With HSE06 hybrid DFT, we obtain for Cl on Se's site next to Cl on Se's site in zinc-blende ZnSe (F-43m) an E_bind for Cl_Se^+1 + Cl_Se^+1 ⇌ (Cl_Se–Cl_Se)^+2 (energy released on pairing) of -0.37 eV.
With r2SCAN meta-GGA, we obtain for the (100) surface of Ba (barium) (Im-3m) (a half-occupied layer of Ba termination above Ba) a change in distance of the outermost Ba atoms from the slab midplane on relaxation of 0.00 Å.
With r2SCAN+rVV10, we obtain for the (10-1) surface of Sr6Se5S (C2/m) (ending in Sr6Se5S over Sr6Se5S) a specific surface energy of 0.52 J m-2.
Calculations on a missing iodine atom (VI) in NdBi2O4I (P4/mmm) (in the growth that favours it most) with r2SCAN with HSE06 band edges yield an E_f(q = +1, E_F = E_VBM) of -1.55 eV and an E_f(q = 0, E_F = E_VBM) of 0.49 eV.